Computed values

transition-state theory on rev-vdW-DF2//r2SCAN+rVV10 run on clean (001) surface of silicon with 2×1 periodicity, reaction SiH2Cl2(g) → SiHCl2* + H* (dissociative adsorption) at the two atoms of one dimer (bare Si and bare Si), 2.36 nm² surface cell (remark: r2SCAN+rVV10 missed its lab check on barriers) finished: log10(k/s⁻¹) from the adsorbed state at 800 °C = 11.2, log10(k/s⁻¹) from the adsorbed state at 1000 °C = 11.3
transition-state theory on HSE06-D3(BJ)//r2SCAN+rVV10 with a ωB97M-V cluster correction run on SiO2(101) (α-cristobalite, 4.9 single silanols/nm²), reaction O-H* + AlMe2(OiPr) → O-AlMe2* + iPrOH (first ligand exchange), 1.63 nm² supercell (remark: r2SCAN+rVV10 missed its lab check on barriers; the products lie above the transition state) finished: log10(k/s⁻¹) from the adsorbed state at 100 °C = 9.5, log10(k/s⁻¹) from the adsorbed state at 200 °C = 10.1, log10(k/s⁻¹) from the adsorbed state at 300 °C = 10.5, log10(k/s⁻¹) from the adsorbed state at 400 °C = 10.8
transition-state theory on rev-vdW-DF2//r2SCAN+rVV10 run on otherwise uncovered Si0.5Ge0.5(001)-2×1, commensurate with the silicon lattice at −2.0% strain, reaction Cl* + H* → HCl(g) (recombinative desorption) at the two atoms of one dimer (Ge-Cl and Ge-H), 2.36 nm² surface cell (remark: r2SCAN+rVV10 missed its lab check on barriers; one random arrangement of the alloy; the products lie above the transition state; the reference surface relaxed to a lower form) finished: common logarithm of the reaction rate constant over the barrier (s⁻¹) at T = 400 °C = 2.4, common logarithm of the reaction rate constant over the barrier (s⁻¹) at T = 600 °C = 4.9, common logarithm of the reaction rate constant over the barrier (s⁻¹) at T = 800 °C = 6.5, common logarithm of the reaction rate constant over the barrier (s⁻¹) at T = 1000 °C = 7.5